Formula & Space group & Functional & Remark & Energy relative to the Pn-3m phase [meV/atom] \\
\hline
dicopper oxide & Cmcm & HSEsol & doubtful: it includes the strain energy of another functional's geometry & 98.04 \\